Computed values

At the PET-OMAD-S (machine-learned potential) level, Pb7Bi2 [P-31m] ((0001) in-plane biaxial strain of -2.4%, no out-of-plane cell relaxation) shows an energy relative to the unstrained cell of 11.39 meV/atom and a mean in-plane stress, positive in tension of -2.715 GPa.

According to r²SCAN, 2H-ScCuO2 (under +3% shear between [11-20] and [1-100]) has an energy relative to the unstrained cell of 2.744 meV/atom and a shear stress of 2.262 GPa.

At the PET-MAD-S 1.6 (machine-learned potential) level, Cd3Hg2SSe4 [R3m] (-1% [0001] uniaxial strain) shows an energy relative to the unstrained cell of 0.554 meV/atom and a uniaxial stress, positive in tension of -0.596 GPa.

At the r²SCAN level, Hf2TiPd4P4 [Pm] (-1.5% [001] uniaxial strain) shows an energy relative to the unstrained cell of 2.552 meV/atom and a uniaxial stress, positive in tension of -3.353 GPa.

According to PET-OMAD-S (machine-learned potential), Y3ScO6 [R-3] (under biaxial strain of +1.5% in the (10-10) plane) has an energy relative to the unstrained cell of 4.932 meV/atom and a mean in-plane stress, positive in tension of 3.766 GPa.

According to PET-OMAD-S (machine-learned potential), KCNS [Pbcm] (+3% [100] uniaxial strain) has an energy relative to the unstrained cell of 1.006 meV/atom and a uniaxial stress, positive in tension of 0.514 GPa.

According to PBEsol+D3, Ga3AlP2As2 [Fmm2] (under biaxial strain of +0.5% in the (100) plane) has an energy relative to the unstrained cell of 0.557 meV/atom and a mean in-plane stress, positive in tension of 0.835 GPa.

At the rev-vdW-DF2 level, BiS [P-3m1] (+2.4% shear strain between [1-100] and [0001]) shows an energy relative to the unstrained cell of 1.173 meV/atom and a shear stress of 0.583 GPa.

According to MACE-MPA-0 (machine-learned potential), Bi8Te3 [R-3m] ((0001) in-plane biaxial strain of -1.5%, no out-of-plane cell relaxation) has an energy relative to the unstrained cell of 4.154 meV/atom and a mean in-plane stress, positive in tension of -1.251 GPa.

According to GGA-PBEsol, Ba9Ge4O [I4/m] (+1.5% axial strain along [001] at fixed cross-section) has an energy relative to the unstrained cell of 1.308 meV/atom and a uniaxial stress, positive in tension of 0.825 GPa.

At the GGA-PBEsol level, ScGa2AlN4 [Pm] (under +2.25% shear between [100] and [010]) shows an energy relative to the unstrained cell of 1.436 meV/atom and a shear stress of 1.720 GPa.

According to MACE-MPA-0 (machine-learned potential), MnFe6Al5 [Cmmm] ((001) in-plane biaxial strain of -3%, no out-of-plane cell relaxation) has an energy relative to the unstrained cell of 23.41 meV/atom and a mean in-plane stress, positive in tension of -11.81 GPa.

At the SevenNet-0 (machine-learned potential) level, B7N5P2 [R3m] (under biaxial strain of +0.75% in the (11-20) plane) shows an energy relative to the unstrained cell of 1.404 meV/atom and a mean in-plane stress, positive in tension of 3.902 GPa.

According to PET-OMAD-S (machine-learned potential), β-diniobium carbide (-2% [11-20] uniaxial strain) has an energy relative to the unstrained cell of 4.119 meV/atom and a uniaxial stress, positive in tension of -4.794 GPa.

According to PET-OMAD-S (machine-learned potential), CdSn4Se5 [I4/m] (-1.5% biaxial strain in the (001) plane) has an energy relative to the unstrained cell of 5.272 meV/atom and a mean in-plane stress, positive in tension of -2.274 GPa.

According to PET-OMAD-S (machine-learned potential), scandium digermanide [Cmcm] ((001) in-plane biaxial strain of -2.4%, no out-of-plane cell relaxation) has an energy relative to the unstrained cell of 12.43 meV/atom and a mean in-plane stress, positive in tension of -4.987 GPa.